Computed values

With r2SCAN+rVV10, we obtain for a neutral N atom on Si's site in clean Si(001)-(2×1) surface, ε_xx = ε_yy = −1.5% (2.29 nm² cell) (remark: includes a rearrangement of the surface; the dopant has lost some of that site's bonds) a mean distance from N in the second atomic layer to its bonded host neighbours of 1.81 Å.

Calculations on an F atom (bonded to Si of the surface; one of 2 alike) of reacted F2 (split into 2 × F (on Si)) on clean, dimerized Si0.5Ge0.5(100) with p(2x2) dimer buckling (coverage 0.82 per nm²) with PBEsol ΔSCF on r2SCAN+rVV10 geometries (remark: one random arrangement of the alloy; other products may be lower) yield an E_B(F 1s) (adsorbate-free surface E_vac = 0, calibrated to one experimental line) of 690.03 eV.

Calculations on an intermediate of the gas-phase reaction Hf(MeCp)2(CH3)2 + HOSiH2OSiH2OH → Hf(OSiH2OSiH2OH)(MeCp)2(CH3) + CH4 (singlet, whose only reacting bonds are the old H-O and the new H-C; path: direct proton transfer from the second OH; second reactant: a molecular model of a pair of neighbouring silanols; surface modeled: silica) with ωB97X-D3(BJ) yield a ΔS(298 K, 1 bar) relative to separated reactants of -164.8 J/(mol K), a length of the extra hafnium-oxygen bond connecting the two reaction partners of 2.01 Å, a MBO(Hf–O) for the additional bond between reactants 1 and 2 of 0.76 and a Hirshfeld charge of the first reactant fragment of 0.31 e.

With RPBE on rescaled r2SCAN geometries, we obtain for a free-standing 0.47 nm diameter [110] nanowire of Al3Ti (space group I4/mmm) (D022 structure, 6 atoms per repeat, as Al4Ti2) (remark: this method missed its lab check on elements' work functions; partly reconstructed from the ideal cut; counted from a Fermi level inside its gap) a work function of 3.94 eV.

Calculations on the band of the C-C stretch of CH3 bonded to C (mixed with the N-C stretch of CH3 bonded to N; the higher in wavenumber of 2 such; one mode per cell) at the reacting site before the step (O)2Hf(NEtMe)2* + H2O → (O)2Hf(NEtMe)(OH)* + HNEtMe (earlier: Hf(NEtMe)4 binds at O-H and loses NEtMe as HNEtMe, then the grafted group loses NEtMe as HNEtMe to another O-H) on SiO2 (amorphous, surface OH: 4.1 nm⁻²) (1.5 nm² cell) with rev-vdW-DF2 (remark: such values missed their lab check in r2SCAN+rVV10; one small patch, and a learned potential made the glass) yield an ω_harm of 1023 cm⁻¹.

Calculations on the transition state of the gas-phase protolysis Mo(OH)2Cl3 + H2O → Mo(OH)3Cl2 + HCl (doublet path) with ωB97X-D3(BJ) yield a length of the forming H–Cl bond of 1.41 Å and a H–Cl Mayer bond order (forming bond) of 0.69.

With PBEsol, we obtain for Nb on Ta's site at the 1/2⟨111⟩ screw dislocation in Ta (space group Im-3m) (Burgers vector 1/2⟨111⟩, line along ⟨111⟩, one defect per 8.5 Å of line) a Nb nearest-neighbour distance in bulk of 2.83 Å and a Lowdin charge of Nb, bulk of 0.05 e.

Calculations on Al(acac) adsorbed on Al-terminated Ni2Al3(10-11) (acac: acetylacetonate) with rev-vdW-DF2 yield a shortest Al(adsorbate)–Al(surface) bond length of 2.83 Å, a shortest O–Al bond length between adsorbate and surface of 1.87 Å, a shortest C–Al bond length between adsorbate and surface of 2.14 Å, a r_max(C–C), adsorbate-internal bonds of 1.52 Å, a d_max(Al-O) within the adsorbate of 1.94 Å and a d_max(C-O) within the adsorbate of 1.49 Å.

Calculations on the aqueous-phase oxidation of Cd(OH)(H2O)2-SH (a model cluster for CdS) with H2O2 at the Cd-S bond (3 further explicit waters, etchant at 1 mol/L, an alternative to the lowest path found, multistep oxidation) with r2SCAN-D4/SMD//B3LYP-D4 (remark: this method missed its lab check; a structure keeps a stray imaginary mode; the metal has fewer neighbors than in many solids, so may react far more easily than its film; the metal may hold too few waters; ωB97M-V's barriers on metals are below measured ones) yield a largest free energy barrier at 25 °C measured from the reactants or any preceding minimum of 66.0 kJ mol⁻¹.

Calculations on an O atom (neighbours Zn at 1.88 Å (which has 4 O), In at 2.06 Å (3 O), In at 2.14 Å (5 O); 2.91 Å from the defect) at an O vacancy with one H 3.6 Å away (charge 0; as H on metal; the missing O was bonded to 2 In and 2 Zn; the metals nearest to the vacant site are In at 1.9 Å, In at 2.2 Å, Zn at 2.3 Å, Zn at 2.5 Å and In at 3.5 Å) in amorphous InGaZnO_x (In/Ga/Zn molar ratio 1/1/4) with HSE06 on r2SCAN geometries (remark: not checked against measurements; a learned potential made the glass; it may ionize in a larger cell; this form is never the stable one in HSE06) yield an A_iso(¹⁷O) of -63.2 MHz, a ¹⁷O hyperfine coupling A_xx (smallest-magnitude principal value) of -50.7 MHz, an intermediate-magnitude ¹⁷O A-tensor principal component of -51.1 MHz and a principal value of A(¹⁷O) with the largest magnitude of -87.7 MHz.

Calculations on Hf on Zr's site next to N on O's site in monoclinic ZrO2 (space group P21/c) (charge 0, spin 1/2, on the O site with 3 Zr at a mean 2.09 Å, about C1 symmetry, nucleus: Zr with 6 O at 2.07 to 2.28 Å and 1 N at 2.12 Å, 2.12 Å from the atom with the most spin) with r2SCAN on HSE06 geometries (remark: this charge is never the stable one; the isotropic part is numerically unsure by about 3 MHz; the isotropic part lacks core polarization; in a test radical the isotropic part was over 25% off the all-electron value) yield an isotropic component of the ⁹¹Zr hyperfine tensor of 14.4 MHz.

Calculations on a surface O atom (bonded to 2 Hf, and to Zr of the adsorbate; level with the adsorbate-free surface's top heavy atom) beside the adsorbed product of the step Zr(NMe2)4 → Zr(NMe2)3* + NMe2* on bare monoclinic HfO2(-111) (coverage 0.76 per nm²) with r2SCAN ΔSCF on r2SCAN+rVV10 geometries (remark: its lab check passed, but had no case like this; the product may have lower forms) yield an E_B(O 1s) (adsorbate-free surface E_vac = 0, calibrated to one experimental line) of 535.32 eV, an E_B(O 1s) − E_B(substrate O 1s) of -0.16 eV, an initial-state part of BE(O 1s) − BE(substrate O 1s) of -0.19 eV and an O 1s XPS shift due to final-state effects, measured from the substrate's own peak of 0.03 eV.